Computed values

With ωB97M-V without VV10//ωB97X-D3(BJ), we obtain for gaseous HF (name: hydrogen fluoride) (remark: not checked against measurements) a rotationally averaged electronic polarisability in the static limit of 0.794 Å3.
Calculations on a substitutional Os dopant (Os_C) in cubic diamond (carbon) (net spin 1 μB at charge +1 and 0 μB at charge 0) with HISS (remark: such values missed their lab check) yield a luminescence band width at 0 K for capture of an electron by the defect with charge +1 of 0.16 eV and an emission linewidth at 0 K for hole capture by the 0 charge state of 0.15 eV.
Calculations on Ga-doped wurtzite Al₀.₆₇Sc₀.₃₃N with Ga on 16.7% of cation sites ((0001) film at -2% biaxial strain, one quasi-random Al24Sc16Ga8N48 cell) with r2SCAN+rVV10 (remark: this method missed its lab check) yield an optical dielectric constant normal to the c-axis of 5.13 and a high-frequency dielectric constant parallel to the c axis of 5.34.
With LAK on r2SCAN geometries, we obtain for a Ga atom (bonded to 4 O at 1.85 to 1.91 Å) in a-InGaZnO₄ at a low density of 5.24 g/cm³ (defect-free, quenched sample 5) (remark: such values missed their lab check; a learned potential made the glass) a ⁷¹Ga QCC (C_Q) of 13.0 MHz.
Calculations on the reaction [C4H10O3P]H* + Hf(NMe2)4 → [C4H10O3P]Hf(NMe2)3* + HNMe2 (Hf(NMe2)4 = tetrakis(dimethylamido)hafnium) at a full inhibitor layer of butylphosphonic acid (bound by BuPO3H2 + OH* → PC4H10O3* + H2O; 3.3 per nm²) on amorphous HfO₂ with 6.7 OH per 100 Å² of surface (1.19 nm² cell) with ωB97M-V//r2SCAN+rVV10 (remark: not checked against measurements; one patch of a glass that a learned potential made; the separated products may be too high) yield a reaction energy to the fully separated products, referenced to the separated reactants of -1.02 eV.
With transition-state theory on HSE06-D3(BJ)//r2SCAN+rVV10, we obtain for the reaction O-H* + Ru(EtCp)(NC4H4) → O-Ru(NC4H4)* + EtCpH (Ru(EtCp)(NC4H4) = (ethylcyclopentadienyl)(pyrrolyl)ruthenium) on amorphous MoO₃ with 4.1 OH/nm² (model of the native oxide on Mo) (1.46 nm² cell, gas at 10 Pa) (remark: r2SCAN+rVV10 missed its lab check on sticking probabilities; one patch of a glass that a learned potential made; with estimated vibrations) a log10 of the net turnover frequency in s⁻¹ at 150 °C, neglecting competing reactions of -10.4, a log10 of the net turnover frequency in s⁻¹ at 250 °C, neglecting competing reactions of -7.3, a log10 of the net turnover frequency in s⁻¹ at 350 °C, neglecting competing reactions of -5.7 and a log10 of the net turnover frequency in s⁻¹ at 450 °C, neglecting competing reactions of -4.6.
Calculations on an O atom (neighbours Ga at 1.84 Å (which has 3 O), Ga at 1.87 Å (4 O), Ga at 1.94 Å (5 O); 2.93 Å from the defect) at an O vacancy holding one H (charge 0; as H on metal; the missing O was bonded to 2 Ga and 1 Zn; nearest metals Ga at 1.7 Å, Ga at 1.8 Å, Zn at 2.4 Å, Ga at 2.9 Å and Ga at 3.1 Å) in amorphous Ga-Zn oxide (Ga:Zn = 5:1) with r²SCAN (remark: a learned potential made the glass; this form is never the stable one in HSE06) yield a l = 0 component of the spin population in the atom's PAW augmentation sphere of 0.005 electrons and a p-orbital spin population in the atom's PAW sphere of 0.057 electrons.
With ωB97M-V//ωB97X-D3(BJ), we obtain for gaseous MoCl5(NHMe2) (name: pentachloro(dimethylamine)molybdenum) a change in anion energy upon geometry optimization from the neutral structure of -0.41 eV.
With r2SCAN+rVV10, we obtain for one Si atom on free-standing pristine monolayer h-BN (remark: barely checked against measurements) an E_bind at the global-minimum site (free-atom reference, bound states positive) of 0.75 eV.
With r²SCAN, we obtain for an O atom (bonded to 1 Ga and 3 Zn; 2.95 Å from the defect) at interstitial H (charge +1; as a hydroxyl; nearest metals Ga at 2.4 Å, In at 2.4 Å, Zn at 2.5 Å, Ga at 2.6 Å and Ga at 2.9 Å) in amorphous phase of In-Ga-Zn-O with 2:3:1 cation stoichiometry (remark: not checked against measurements; a learned potential made the glass; without the cell's charged background, about 0.2 eV higher per unit of positive charge; with the core hole its sign may differ) an initial-state O 1s core-level binding energy shift relative to the O average in the defect-free film of 0.62 eV and an initial-state O 1s core-level shift (CLS) from the same atom's binding energy in the pristine structure of 0.00 eV.
Calculations on the reaction Me-amd* → CH3CNCH3* + CH3N* on Al/Sc-terminated Al3Sc(111) (Me-amd: N,N'-dimethylacetamidinate) with rev-vdW-DF2 (remark: not checked against measurements) yield a reaction energy with each species adsorbed separately of -0.94 eV.
Calculations on the gas-phase ligand exchange Ir(Me-amd)(CO)2 + BH3 → IrH(CO)2 + BH2N(C(CH3)(NCH3))(CH3) (Me-amd: N,N'-dimethylacetamidinate) with PW6B95-D3(BJ)//ωB97X-D3(BJ) (remark: not checked against measurements) yield an enthalpy change at 298 K from the separated reactants to the singlet activated complex of step 1 of 2 of -99.9 kJ/mol.
Calculations on orthorhombic zirconium disilicide (No. 63) (axes c < a < b) with r2SCAN + Boltzmann transport with electron-phonon scattering (remark: this method missed its lab check on Hall coefficients for a constant mean free path; so anisotropic that a polycrystal's value can lie far from the mean) yield an ordinary Hall coefficient R0 at 295 K in a weak field parallel to a (negative for electron-like carriers) of -15.9 ×10⁻¹⁰ m³/C, a low-field Hall coefficient R0 for H ∥ b at T = 295 K of 0.275 ×10⁻¹⁰ m³/C, a low-field ordinary Hall coeff. (295 K, B ∥ c, n-type negative) of -21.5 ×10⁻¹⁰ m³/C, a 295 K ordinary Hall coeff. (low field, avg. over directions, − for electrons, + for holes) of -12.4 ×10⁻¹⁰ m³/C and a phonon-limited Hall mobility at 295 K from direction-averaged transport coefficients of 75 cm2/V·s.
With DD-RSH-CAM, we obtain for C replacing Bi (C_Bi) in rhombohedral bismuth(III) telluride (remark: spin-orbit coupling matters here, and is left out; this method missed its lab check) a (0/1-) charge transition level above the VBM of 0.55 eV and a (0/1-) charge transition level below the CBM of 0.15 eV.
Calculations on Zr replacing Si (Zr_Si) in 4H-silicon carbide (4H polytype, charge 0, on the Si site with 4 C at 1.88 to 1.89 Å, atom: Si with 4 C at 1.88 to 1.93 Å, 4.9 Å from the defect) with r2SCAN ΔSCF (remark: such values missed their lab check; the frozen core may make Si's shifts 10 to 20% too large) yield a Si 2p BE shift referenced to the same crystallographic site in the pristine host of 0.14 eV, a Si 2p core-level shift with respect to the site-averaged pristine bulk value of 0.12 eV, an initial-state term of ΔEB(Si 2p) (defective minus perfect crystal, same site) of 0.18 eV and a final-state term of the Si 2p CLS (referenced to the equivalent site in the defect-free bulk) of -0.04 eV.
With ωB97M-V//ωB97X-D3(BJ), we obtain for the gas-phase reaction Ru(C2H5)Cp(CO)2 + SiH3OH → Ru(OSiH3)Cp(CO)2 + C2H6 (second reactant: a molecular model of a lone silanol, in its smallest model; surface modeled: silica) an Eckart tunnelling factor κ at 100 °C for the highest TS of 2.5, an Eckart tunnelling factor κ at 200 °C for the highest TS of 1.7, an Eckart tunnelling factor κ at 300 °C for the highest TS of 1.4 and an Eckart tunnelling factor κ at 400 °C for the highest TS of 1.3.
With r2SCAN-D4//ωB97X-D3(BJ), we obtain for the gas-phase proton-transfer reaction NbBr₅ + CH₃OH → Nb(CH₃O)Br₄ + HBr (remark: the same calculation in ωB97M-V missed its lab check on transition metals' reaction enthalpies) a heat of reaction ΔH at 298 K of -41.3 kJ/mol.
With PBEsol on HSE06 geometries, we obtain for a substitutional N dopant next to a substitutional Pt dopant (N_Si–Pt_Si) in silicon-I (charge 0, spin 1/2, about C1 symmetry, nucleus: Si with 4 Si at 2.35 to 2.36 Å, 5.98 Å from the atom with the most spin) (remark: this charge is never the stable one) an atomic spin population (Voronoi partitioning) of 0.029 electrons.
Calculations on SiIOCH(CH₂N(CH₃)₂)(CH₃)(a) fragmentation to SiOCH(CH₂N(CH₃)₂)(CH₃)(a) + I(a) on (111)-oriented NiSi₂ with a terminating layer of Si with optB88-vdW//rev-vdW-DF2 (remark: the same calculation in rev-vdW-DF2 missed its lab check; close to its periodic image, so may depend on the cell's size) yield an activation barrier relative to the adsorbed reactant of 0.04 eV.
Calculations on La/F co-substituted polar orthorhombic HfO₂, La at 3.12% of the cation sublattice and F at 1.56% of the anion sublattice (stress-free, one quasi-random Hf31LaO63F cell) with HSE (remark: not checked against measurements) yield an a-axis lattice constant of 5.260 angstrom, a unit-cell edge b of 5.059 angstrom and a unit-cell dimension along the c axis of 5.085 angstrom.
With r2SCAN-D4//ωB97X-D3(BJ), we obtain for the electron-induced dipolar dissociation of gaseous HONO into H⁻ and NO₂⁺ (parent molecule: nitrous acid) (remark: not checked against measurements) a thermodynamic energy threshold E_thr at 0 K of 11.93 eV.
With r2SCAN with spin–orbit coupling, we obtain for cubic NaLuPd₆O₈ (No. 200) (r2SCAN structure) (remark: it has a gap, or nearly one, in some functional, so may be no metal) a specific Sharvin conductance, (001) plane of 0.0692 ×10¹⁵ S/m², a specific Sharvin conductance, (110) plane of 0.0716 ×10¹⁵ S/m² and a specific Sharvin conductance, (111) plane of 0.0717 ×10¹⁵ S/m².
Calculations on the reaction Rh(CH2CHCHCH2)Cp(g) + 18 N2O(g) → Rh(s) + 9 CO2(g) + 11/2 H2(g) + 18 N2(g) with r2SCAN+rVV10//rev-vdW-DF2 (remark: this method missed its lab check, putting depositions too far uphill) yield a ΔEel for the reaction of -43.35 eV, a ΔG at 200 °C with each gas at 1 bar of -54.02 eV, a ΔG at 300 °C with each gas at 1 bar of -55.89 eV and a ΔG at 400 °C with each gas at 1 bar of -57.81 eV.
With HSE06 on r2SCAN geometries, we obtain for a Zn atom (neighbours O at 1.98, 1.99 and 2.01 Å; H at 1.67 Å; nearest metal Zn at 2.73 Å; 1.67 Å from the defect) at an O vacancy holding one H (charge +1; as H on metal; the missing O was bonded to 1 In, 1 Ga and 2 Zn; nearest metals Zn at 1.9 Å, Zn at 1.9 Å, In at 2.3 Å, Ga at 2.9 Å and Ga at 3.6 Å) in amorphous phase of In-Ga-Zn-O with 1:1:2 cation stoichiometry (remark: such values missed their lab check; a learned potential made the glass) a QCC C_Q for Zn-67 of 23.4 MHz and a ηQ of 0.28.
Calculations on an unsupported 6-cation-layer ZrO₂ (100) slab cleaved from the centrosymmetric orthorhombic Pbcn phase (indexed on a 5.0 × 5.6 × 5.2 Å cell, at +1.5% biaxial strain, bare) with HSE06 on r2SCAN+rVV10 geometries (remark: not checked against measurements; the Pbcn crystal isn't quite a minimum) yield a surface energy σ (mean of both faces, relative to the equally strained crystal) of 1.77 J m-2, an energy above the unstrained bulk P21/c phase of 657.5 meV per cation and an absolute vacuum-level difference between the two surfaces of 0.00 eV.
Calculations on CH₃NH* dissociation to CH₃N* and H* on NiSi(010) with mixed Ni/Si termination (indexed with b < a < c) with RPBE//rev-vdW-DF2 (remark: not checked against measurements) yield a reaction energy with each species adsorbed separately of -0.23 eV.
Calculations on the etch step *MoO + *O → MoO2(g) (the Mo is an adatom, and takes O from the terrace) on Mo(110) at a terrace loading of 3.6 O/nm² (1.12 nm² cell) with rev-vdW-DF2//r2SCAN+rVV10 (remark: not checked against measurements) yield a ΔE‡ of 0.33 eV and a reverse activation energy from the adsorbed products of 0.51 eV.
With r²SCAN, we obtain for oxygen interstitial (O_i) in amorphous In-Ga oxide with In:Ga = 3:1 (at a site where it rests at charge 0 as a peroxide ion, with O bonded to In at 2.18 Å, In at 2.20 Å, In at 2.37 Å, and O bonded to Ga at 2.14 Å, In at 2.19 Å, Fermi level at the conduction band minimum, against ½O2) (remark: a learned potential made the glass; not checked against measurements, and a related check on crystals missed; one site in one model) an E_form, charge state 0 of 0.91 eV and an E_form, charge state -2 of 0.14 eV.
Calculations on the gas-phase dissociative ionization e⁻ + Al(NEtMe)3 → Al(NEtMe)2⁺ + NEtMe + 2 e⁻ with B2GP-PLYP-D3(BJ)//ωB97X-D3(BJ) (remark: not checked against measurements) yield a thermodynamic energy threshold E_thr at 0 K of 9.60 eV.
Calculations on CO/RhSi(011) adlayer system with Si termination (MnP-type, b < a < c) (1.58 nm² cell) with rev-vdW-DF2 (remark: at best metastable in rev-vdW-DF2) yield a surface work function at 12.6 adsorbates/nm² of 5.11 eV and an average Bader charge per adsorbate at a coverage of 12.6 nm⁻² of -0.28 e.
Calculations on substitutional defect Pd_Se in an unsupported 2H-MoSe₂ sheet one monolayer thick with dielectric-dependent range-separated hybrid r2SCAN yield a favored charge state with the Fermi energy at the gap centre of 0.00 e, a maximum stable charge state of 0.00 e and a minimum stable defect charge q_min of -1 e.
With transition-state theory on PBE0-D3(BJ), we obtain for the gas-phase reaction ZnH(NEt2) → ZnH(NHEt) + C2H4 (remark: not checked against measurements) a decadic logarithm of k∞ in s⁻¹ at a temperature of 200 °C of -15.6, a decadic logarithm of k∞ in s⁻¹ at a temperature of 300 °C of -10.4 and a decadic logarithm of k∞ in s⁻¹ at a temperature of 400 °C of -6.8.